isolated silicon adatom on an unsupported 2H-MoSe2 monolayer; r²SCAN+rVV10 (remark: the same atoms are lower as another defect; such values missed their lab check); transition level ε(+/0) measured from the VBM: 0.74 eV; transition level ε(+/0) measured down from the CBM: 0.83 eV; ε(+1/0) vs. vacuum: -4.84 eV
N on O's site in amorphous InGaZnO4 (cooled at 3 K/ps), at an O site originally bonded to Zn at 1.97 Å, In at 2.10 Å, In at 2.27 Å, In at 2.45 Å; HSE06 hybrid DFT (remark: a learned potential made the glass; not checked against measurements, and a related check on crystals missed; one site in one model); transition level ε(+/-) measured from the VBM: 1.74 eV
diamond cubic Si (Fd-3m), interstitial Sc, net spin 1 μB at charge +2 and 2 μB at charge +1; HISS (remark: the spin is unsure; this method missed its lab check); transition level ε(2+/+) measured from the VBM: 0.78 eV; transition level ε(2+/+) measured down from the CBM: 0.64 eV [experiment: Si (Fd-3m): defect level below the conduction band = 0.5 eV (for Sc, double donor, interstitial)]
trigonal YOF, tungsten interstitial; DD-RSH-CAM (remark: a lower state may be missing; spin-orbit coupling matters here, and is left out; less sure for a partly filled d or f shell; a charge may not be stable; the host's gap may be too wide; this method missed its lab check); transition level ε(4+/3+) measured from the VBM: 3.69 eV; transition level ε(4+/3+) measured down from the CBM: 4.83 eV; transition level ε(3+/2+) measured from the VBM: 3.92 eV; transition level ε(3+/2+) measured down from the CBM: 4.60 eV
an extra Co atom in amorphous InGaZnO4, mean over cells' lowest sites; HSE06 on r²SCAN geometries (remark: not checked against measurements; a learned potential made the glass); transition level ε(3+/2+) measured from the VBM: 1.00 eV
3C-SiC (F-43m), Ge on C's site; r²SCAN with HSE06 band edges; transition level ε(+/0) measured from the VBM: 0.66 eV; transition level ε(+/0) measured down from the CBM: 1.57 eV
m-HfO2, fluorine substituting for oxygen, 4e Wyckoff site with mixed coordination by hafnium (3) and oxygen (1), ⟨d⟩ = 2.19 Å over all neighbours; HSE06 hybrid DFT (remark: a charge may not be stable; the host's gap may be too narrow; this method missed its lab check); transition level ε(+/0) measured from the VBM: 5.50 eV; transition level ε(+/0) measured down from the CBM: 0.18 eV; transition level ε(0/-) measured from the VBM: 5.63 eV; transition level ε(0/-) measured down from the CBM: 0.06 eV
substitutional N on the Se site in freestanding 1T-PtSe2 monolayer; dielectric-dependent range-separated hybrid r²SCAN (remark: a charge is only barely stable; such values missed their lab check); transition level ε(+/0) measured from the VBM: 0.05 eV; transition level ε(+/0) measured down from the CBM: 2.43 eV; ε(+1/0) vs. vacuum: -6.40 eV
N on S's site beside N on S's site in the same plane in free-standing monolayer 2H-WS2; dielectric-dependent range-separated hybrid r²SCAN (remark: a charge is only barely stable; such values missed their lab check); transition level ε(+/0) measured from the VBM: 0.08 eV; transition level ε(+/0) measured down from the CBM: 2.84 eV; ε(+1/0) vs. vacuum: -6.35 eV
isolated potassium adatom on an unsupported 2H-WSe2 monolayer; rev-vdW-DF2 (remark: a shallow level, mostly set by the cell's size; depends on the cell's size; such values missed their lab check); transition level ε(+/0) measured from the VBM: 1.22 eV; transition level ε(+/0) measured down from the CBM: 0.37 eV; ε(+1/0) vs. vacuum: -4.09 eV
ZrO2 (P42/nmc), Re on Zr's site; DD-RSH-CAM (remark: spin-orbit coupling matters here, and is left out; less sure for a partly filled d or f shell); transition level ε(3+/2+) measured from the VBM: 2.72 eV; transition level ε(3+/2+) measured down from the CBM: 3.95 eV; transition level ε(2+/+) measured from the VBM: 3.21 eV; transition level ε(2+/+) measured down from the CBM: 3.46 eV; transition level ε(+/0) measured from the VBM: 4.45 eV; transition level ε(+/0) measured down from the CBM: 2.22 eV
orthorhombic HfZrO4 (#65), carbon substituting for zirconium; r²SCAN with HSE06 band edges (remark: the host's gap may be too narrow; the carriers probably lie mostly on the host's atoms); transition level ε(0/2-) measured from the VBM: 4.31 eV; transition level ε(0/2-) measured down from the CBM: 0.99 eV
GaN, molybdenum substituting for gallium, N↑ − N↓ equivalent to 1 μB at q = +2 and 2 μB at q = +1; HISS (remark: this method missed its lab check); transition level ε(2+/+) measured from the VBM: 1.38 eV; transition level ε(2+/+) measured down from the CBM: 2.68 eV
N_O in amorphous In-Ga-Zn-O (In:Ga:Zn = 5:1:3), in place of an O atom that was bonded to two Zn (1.91, 1.98 Å) and two In (2.16, 2.23 Å); HSE06 hybrid DFT (remark: a learned potential made the glass; not checked against measurements, and a related check on crystals missed; one site in one model); transition level ε(+/-) measured from the VBM: 1.22 eV
monoclinic YAl3N4 (#8), nickel interstitial, alloy with ordered site occupancies; HSE06 hybrid DFT (remark: a lower state may be missing; less sure for a partly filled d or f shell; the host's gap may be too narrow; this method missed its lab check); transition level ε(2+/+) measured from the VBM: 1.01 eV; transition level ε(2+/+) measured down from the CBM: 2.73 eV; transition level ε(+/0) measured from the VBM: 2.26 eV; transition level ε(+/0) measured down from the CBM: 1.48 eV
beta-Ga2O3, beryllium substituting for gallium, global-minimum configuration found for each charge state; DD-r²SCAN (remark: not checked against measurements); transition level ε(0/-) measured from the VBM: 2.01 eV; pressure coefficient of ε(0/-1) − EV: -5 meV/GPa; pressure dependence of the (0/-1) level depth below EC, d(EC − ET)/dP: 50 meV/GPa
Zr interstitial within a freestanding 1T-ZrS2 monolayer; HSE06 hybrid DFT (remark: the same atoms are lower as another defect; such values missed their lab check); transition level ε(+/0) measured from the VBM: 1.76 eV; transition level ε(+/0) measured down from the CBM: 0.29 eV; ε(+1/0) vs. vacuum: -5.35 eV
cubic SrTiO3, tantalum substituting for strontium; r²SCAN with HSE06 band edges + a hydrogenic model with r²SCAN's band mass (remark: spin-orbit coupling matters here, and is left out; less sure for a partly filled d or f shell; the host's gap is unsure); transition level ε(3+/2+) measured from the VBM: 3.32 eV; transition level ε(3+/2+) measured down from the CBM: 0.01 eV; transition level ε(2+/+) measured from the VBM: 3.33 eV; transition level ε(2+/+) measured down from the CBM: 0.00 eV; transition level ε(+/0) measured from the VBM: 3.33 eV; transition level ε(+/0) measured down from the CBM: 0.00 eV
MgO, vacancy on the oxygen sublattice, global-minimum configuration found for each charge state; HSE06 hybrid DFT (remark: not checked against measurements); transition level ε(+/0) measured from the VBM: 3.78 eV; pressure coefficient of ε(+1/0) − EV: -2 meV/GPa; pressure dependence of the (+1/0) level depth below EC, d(EC − ET)/dP: 67 meV/GPa
substitutional C on the Se site in freestanding 1T-ZrSe2 monolayer; r²SCAN+rVV10 (remark: depends on the cell's size; a carrier spreads over the cell; such values missed their lab check); transition level ε(2+/0) measured from the VBM: -0.07 eV; transition level ε(2+/0) measured down from the CBM: 0.91 eV; ε(+2/0) vs. vacuum: -6.05 eV; transition level ε(0/2-) measured from the VBM: 0.29 eV; transition level ε(0/2-) measured down from the CBM: 0.55 eV; ε(0/-2) vs. vacuum: -5.70 eV
zinc-blende GeSi (F-43m), Sb on Si's site; DD-RSH-CAM + a hydrogenic model with r²SCAN's band mass (remark: this method missed its lab check); transition level ε(+/0) measured from the VBM: 0.99 eV; transition level ε(+/0) measured down from the CBM: 0.02 eV
Ge, substitutional tin neighboring a vacancy, N↑ − N↓ equivalent to 1 μB at q = -1 and 0 μB at q = -2; HISS (remark: it has rearranged away from the named sites; depends on the cell's size; this method missed its lab check); transition level ε(-/2-) measured from the VBM: 0.43 eV; transition level ε(-/2-) measured down from the CBM: 0.63 eV
adatom of H on the Se face on free-standing monolayer WSSe (Janus 2H); HSE06 hybrid DFT (remark: the same atoms are lower as another defect; such values missed their lab check); transition level ε(+/0) measured from the VBM: 0.89 eV; transition level ε(+/0) measured down from the CBM: 1.35 eV; ε(+1/0) vs. vacuum: -4.93 eV; transition level ε(0/-) measured from the VBM: 1.79 eV; transition level ε(0/-) measured down from the CBM: 0.45 eV; ε(0/-1) vs. vacuum: -4.03 eV
ferroelectric LiTaO3 (#161), nitrogen interstitial; r²SCAN with HSE06 band edges (remark: a lower state may be missing; the host's gap is unsure); transition level ε(3+/2+) measured from the VBM: 2.15 eV; transition level ε(3+/2+) measured down from the CBM: 3.28 eV; transition level ε(2+/0) measured from the VBM: 2.49 eV; transition level ε(2+/0) measured down from the CBM: 2.95 eV; transition level ε(0/-) measured from the VBM: 3.30 eV; transition level ε(0/-) measured down from the CBM: 2.13 eV
substitutional Ge on the Sn site in freestanding 1T-SnSe2 monolayer; r²SCAN+rVV10 + SOC (remark: one charge is never the lowest in HSE06 (negative U); such values missed their lab check); transition level ε(2+/+) measured from the VBM: 0.13 eV; transition level ε(2+/+) measured down from the CBM: 0.95 eV; ε(+2/+1) vs. vacuum: -6.17 eV
Cl on S's site in free-standing monolayer MoS2 (2H) under 2% biaxial tension; HSE06 hybrid DFT (remark: such values missed their lab check); transition level ε(+/0) measured from the VBM: 1.12 eV; transition level ε(+/0) measured down from the CBM: 0.63 eV; ε(+1/0) vs. vacuum: -5.16 eV; transition level ε(0/-) measured from the VBM: 1.93 eV; transition level ε(0/-) measured down from the CBM: -0.18 eV; ε(0/-1) vs. vacuum: -4.35 eV
MgZnO2 (Pmc21), As on Zn's site, an ordered alloy; r²SCAN with HSE06 band edges (remark: an unsure finite-size correction; the host's gap may be too narrow); transition level ε(3+/+) measured from the VBM: 1.79 eV; transition level ε(3+/+) measured down from the CBM: 2.07 eV
single Al adatom on a freestanding 1T-HfS2 monolayer; HSE06 hybrid DFT (remark: a shallow level, mostly set by the cell's size; depends on the cell's size; such values missed their lab check); transition level ε(+/0) measured from the VBM: 1.90 eV; transition level ε(+/0) measured down from the CBM: 0.29 eV; ε(+1/0) vs. vacuum: -5.16 eV
wurtzite ZnO (P63mc), N on O's site; DD-RSH-CAM (remark: the host's gap may be too wide; this method missed its lab check); transition level ε(+/0) measured from the VBM: 1.56 eV; transition level ε(+/0) measured down from the CBM: 2.38 eV; transition level ε(0/-) measured from the VBM: 2.52 eV; transition level ε(0/-) measured down from the CBM: 1.42 eV [experiment: ZnO (P63mc): defect level above the valence band = 1.46 eV (for N, deep acceptor, (0/-1) transition, N on O site, photoluminescence), defect level above the valence band = 180 meV (for N, acceptor, photoluminescence)]
alpha-Al2O3 (R-3c), Hf on Al's site, net spin 1 μB at charge 0 and 0 μB at charge -1; HISS (remark: this method missed its lab check); transition level ε(0/-) measured from the VBM: 8.25 eV; transition level ε(0/-) measured down from the CBM: 1.19 eV
monoclinic InAl7N8 (#8), arsenic interstitial, alloy with ordered site occupancies; r²SCAN with HSE06 band edges (remark: a lower state may be missing; the guest may have taken a host atom's site; an unsure finite-size correction; the host's gap may be too narrow); transition level ε(5+/3+) measured from the VBM: 1.31 eV; transition level ε(5+/3+) measured down from the CBM: 3.22 eV
c-In2O3, cobalt substituting for indium, global-minimum configuration found for each charge state; r2SCAN meta-GGA (remark: not checked against measurements); transition level ε(+/0) measured from the VBM: 1.05 eV; pressure coefficient of ε(+1/0) − EV: 25 meV/GPa; pressure dependence of the (+1/0) level depth below EC, d(EC − ET)/dP: 8 meV/GPa